Simulation summary

HSE06 on r2SCAN+rVV10 geometries predicts that rutile TiO2 with 1 Er for Ti and 1 Ta for Ti in 8 formula units (lowest arrangement found, stress-free, space group Cm) (remark: not checked against measurements; 4f levels left out) has a computed E_gap of 3.60 eV.
r2SCAN+rVV10 predicts that bilayer HfS2 stacked AbC AcB with one layer rotated in plane by 180° (at -4% biaxial strain, sites lettered from the bottom, anions in capitals) (remark: not checked against measurements) has a computed E_gap of 0.95 eV.
HSE06 on r2SCAN+rVV10 geometries gives vacancy-compensated Mg-doped Pca2₁ Hf0.5Zr0.5O2, Mg on 3.12% of cation sites and vacancies on 1.56% of O sites (clamped to the polar phase's (111) plane at +1% biaxial strain, in its own lowest orientation, one quasi-random Zr16Hf15MgO63 cell) (remark: not checked against measurements) a computed E_gap (counting any defect levels) of 5.24 eV.
r2SCAN+rVV10 gives layered hexagonal (held flat) ZnO with Li on 8.33% of the cation sites and Ga on 8.33% of the cation sites (stress-free, one quasi-random Zn40Li4Ga4O48 cell) (remark: the same calculation in HSE06 missed its lab check) a computed E_gap (counting any defect levels) of 1.27 eV.
HSE06 on r2SCAN+rVV10 geometries predicts that Ruddlesden-Popper Sr3Ti2O7 with 1 Sr replaced by Pb per 2 formula units (stress-free, space group P1) (remark: not checked against measurements) has a computed E_gap of 2.55 eV.
r2SCAN+rVV10 gives Sn:ZrO2 in the antipolar Pbca phase, 25 cation% Sn (stress-free, one quasi-random Zr24Sn8O64 cell) (remark: not checked against measurements) a computed E_gap (counting any defect levels) of 3.84 eV.
HSE06 on r2SCAN+rVV10 geometries predicts that the P21/c monoclinic phase of ZrO2 with Gd dopants on 6.25% of cation sites and Nb co-dopants on 6.25% (stress-free, one quasi-random Zr28Gd2Nb2O64 cell) (remark: not checked against measurements; 4f levels left out) has a computed E_gap (counting any defect levels) of 4.60 eV.
HSE06 on r2SCAN+rVV10 geometries predicts that Hf0.5Zr0.5O2 + 6.25 at.% Al + 6.25 at.% Ta (cation basis), orthorhombic Pbca, antipolar (stress-free, one quasi-random Hf14Zr14Al2Ta2O64 cell) (remark: not checked against measurements) has a computed E_gap (counting any defect levels) of 5.27 eV.
r2SCAN+rVV10 predicts that the (010) 180° domain wall in orthorhombic Pca21 ZrO2 (with the tetragonal pattern kept and the polar layers shifted by half a cell, strained across the polar axis by +1.5% along a and 0% along b) (remark: not checked against measurements) has a computed E_gap (of a single domain, on the supercell's k-mesh) of 4.38 eV, a computed E_gap (with the walls, on the supercell's k-mesh) of 4.36 eV, an upward shift of the valence band top from its single-domain position of 0.03 eV and a CBM relative to the single-domain CBM of 0.02 eV.
HSE06 on r2SCAN+rVV10 geometries gives cation–anion codoped Pca2₁ Hf0.5Zr0.5O2 (Gd on 6.25% of cation sites, F on 3.12% of anion sites) (stress-free, one quasi-random Hf15Zr15Gd2O62F2 cell, uniform polarization reversal through the tetragonal structure) (remark: 4f levels left out) a computed E_gap (at the transition state) of 5.96 eV.
HSE06 on r2SCAN+rVV10 geometries gives vacancy-compensated Ca-doped Pca2₁ HfO2, Ca on 3.12% of cation sites and vacancies on 1.56% of O sites ((111) film at +2% biaxial strain, one quasi-random Hf31CaO63 cell, lowest unconstrained path found for polarization reversal in 32 formula units) a computed E_gap (at the transition state) of 5.55 eV.
DD-PBE0 on r2SCAN+rVV10 geometries gives a rutile (110) TiO2/SiO2 SL (2 and 1 cation planes in turn, stress-free, space group Cmcm) (remark: not checked against measurements; functionals give different space groups; one mode may be slightly unstable) a computed E_gap of 2.83 eV.